Computed values

Q: What does PBE0-D3(BJ) on r2SCAN+rVV10 geometries give for the reaction Si-N + NH3 → Si-NH2 + H-N of one molecule with one Si-N bond in a-Si4O5N2 (arithmetic mean across 3 typical bonds) (remark: barely checked against measurements; a learned potential made the glass; probably about 0.2 eV too low, to judge by coupled cluster on molecules; at some sites the attacked bond doesn't fully break; at some sites a higher saddle may lie on the way; at some sites it includes the molecule's move from another atom, where it may react more easily)?
A: The activation barrier (from the molecule's lowest state beside the bond) is 2.12 eV.

Task: estimate the optB88-vdW//r2SCAN+rVV10 result for the reaction BuCCH → C6H9* + H* (by C-H scission, opening one of the surface's Si-N bonds; BuCCH = 1-hexyne) on amorphous Si3N4 with 4.3 NH2 and 4.3 NH per 100 Å² of surface (supercell area of 1.16 nm²) (remark: r2SCAN+rVV10 missed its lab check on barriers; its edge-sharing tetrahedra may be unusually reactive; one patch of a glass that a learned potential made; the slab has a lower form).
Answer: activation barrier (from the adsorbed state) 1.61 eV and transition-state energy (relative to the separated reactants) 0.74 eV

Task: estimate the rev-vdW-DF2//r2SCAN+rVV10 result for the reaction Ru(C5H5)* + H2 → RuH(C5H5)* + H* (with that H on an atom that held the fragment) on methylated amorphous SiO2 (a model of SiOCH), with 2.8 Si-CH3 and 1.4 OH per nm², carrying the product of O-H* + RuCp2 → O-Ru(C5H5)* + CpH (supercell area of 1.45 nm²) (remark: not checked against measurements; one patch of a glass that a learned potential made; the slab may have a lower form).
Answer: activation barrier (from the adsorbed state) 0.97 eV, transition-state energy (relative to the separated reactants) 0.57 eV and reaction energy (from the separated reactants to the adsorbed products) 0.50 eV

Q: What does HSE06-D3(BJ)//r2SCAN+rVV10 with a CCSD(T) cluster correction give for the etch step (*Si)2(*SiH)SiH + NF2(g) → (*Si)2(*SiH)Si• + NHF2(g) (NF2• taking H) on Si(100)(2×1) with two H atoms per dimer (one on each Si) (in-plane cell area of 1.18 nm²) (remark: this method missed its lab check on barriers; semilocal DFT tends to lower or remove radicals' barriers)?
A: The activation barrier (from the adsorbed state) is 0.70 eV, the transition-state energy (relative to the separated reactants) is 0.60 eV, the reverse barrier (from the adsorbed products) is 0.61 eV and the overall barrier (largest rise from any state to a later one, desorption included) is 0.70 eV.

Task: estimate the RPBE//r2SCAN+rVV10 result for the etch step CF4(g) → CF3 (on 1 Cu) + F (on 3 Cu) (CF4 breaking its C-F bond) on bare Cu(111) (0.88 nm² cell) (remark: not checked against measurements).
Answer: activation barrier (from the adsorbed state) 2.01 eV, transition-state energy (relative to the separated reactants) 2.14 eV, reverse barrier 1.12 eV and overall barrier (largest rise from any state to a later one) 2.14 eV

Task: estimate the optB88-vdW//r2SCAN+rVV10 result for the reaction GeH4 → GeH3* + H* on Si0.5Ge0.5(100)-(2×1):Cl (1 Cl per dimer atom) (supercell area of 1.22 nm²) (remark: r2SCAN+rVV10 missed its lab check on barriers; one random arrangement of the alloy).
Answer: activation barrier (from the adsorbed state) 1.66 eV and transition-state energy (relative to the separated reactants) 1.46 eV

Q: What does ωB97M-V//r2SCAN+rVV10 give for the reaction C2H2N3* + H* → triazole at a full inhibitor layer of 1,2,4-triazole (bound by triazole + OH* → C2H2N3* + H2O; 2.7 per nm²) on non-crystalline Al2O3 with 7.2 surface OH groups per square nanometer (supercell area of 1.11 nm²) (remark: r2SCAN+rVV10 missed its lab check on layers' densities and losses; one patch of a glass that a learned potential made; the slab has a lower form)?
A: The activation barrier is 2.45 eV, the reaction energy (to the adsorbed products) is 1.04 eV, the reaction energy (to the separated products) is 3.01 eV and the desorption energy of the gaseous product is 1.96 eV.

Q: What does optB88-vdW//r2SCAN+rVV10 give for the reaction MoCl5 → MoCl5* (between the inhibitors) at a full inhibitor layer of ethanol (bound by EtOH → C2H5O* + ½ H2; 6.7 per nm²) on clean (110) facet of W (supercell area of 1.48 nm²) (remark: not checked against measurements; the adsorbed precursor is ionized, so this holds only at about one per cell; the inhibitors move aside, over an unknown barrier; the top may be a constrained point on the way into the layer)?
A: The activation barrier (from the adsorbed state) is 1.75 eV.